[r²SCAN+rVV10] SiTe (space group C2): m_h* (DOS) = 1.2 m_e, valence-band effective DOS at room temperature = 3.3e+19 cm^-3, splitting of the top two valence bands = 0.87 eV
[r²SCAN+rVV10] NdIBr2 (space group C2/m): m_h* (DOS) = 1.4 m_e, valence-band effective DOS at room temperature = 4.2e+19 cm^-3, splitting of the top two valence bands = 0.10 eV
[r²SCAN+U+rVV10] Cr2O5 (space group P-1): m_h* (DOS) = 8.2 m_e, valence-band effective DOS at room temperature = 5.9e+20 cm^-3, energy separation to the next valence band of the same spin = 0.03 eV
[r²SCAN+rVV10] YCuMnTe3 (space group Cmcm): m_h* (DOS) = 1.6 m_e, valence-band effective DOS at room temperature = 5.3e+19 cm^-3, energy separation to the next valence band of the same spin = 0.01 eV
[r²SCAN+rVV10] HgPoI (space group C2/m): m_h* (DOS) = 0.92 m_e, valence-band effective DOS at room temperature = 2.2e+19 cm^-3, splitting of the top two valence bands = 0.73 eV
[r²SCAN+rVV10] GdDyS2Br2 (space group Pmm2): m_h* (DOS) = 1.5 m_e, valence-band effective DOS at room temperature = 4.7e+19 cm^-3, energy separation to the next valence band of the same spin = 0.08 eV
[r²SCAN+rVV10] NbTcS4 (space group Pm): m_h* (DOS) = 1.0 m_e, valence-band effective DOS at room temperature = 2.5e+19 cm^-3, splitting of the top two valence bands = 1.23 eV
[r²SCAN+U+rVV10] LiMnBr4 (space group P-1): m_h* (DOS) = 3.5 m_e, valence-band effective DOS at room temperature = 1.6e+20 cm^-3, energy separation to the next valence band of the same spin = 0.00 eV
[r²SCAN+rVV10] CdNpCl6 (space group C2/m): m_h* (DOS) = 13 m_e, valence-band effective DOS at room temperature = 1.2e+21 cm^-3, energy separation to the next valence band of the same spin = 0.00 eV
[r²SCAN+rVV10] C10H16Ag2Br4N4 (space group P21/c): m_h* (DOS) = 3.1 m_e, valence-band effective DOS at room temperature = 1.4e+20 cm^-3, splitting of the top two valence bands = 0.00 eV
[r²SCAN+rVV10] alpha-ZrI2: m_h* (DOS) = 1.3 m_e, valence-band effective DOS at room temperature = 3.8e+19 cm^-3, splitting of the top two valence bands = 0.20 eV
[r²SCAN+rVV10] ZrSeSBr2 (space group P-1): m_h* (DOS) = 2.9 m_e, valence-band effective DOS at room temperature = 1.2e+20 cm^-3, splitting of the top two valence bands = 0.47 eV